{"formula": "Ag3S4Sb (010)", "sg": "Pmn2_1, orthorhombic", "case": "outermost layer 2 S, subsurface 2 Ag", "xc": "r2SCAN", "outer atoms move out from slab middle (S) [Å]": 0.11}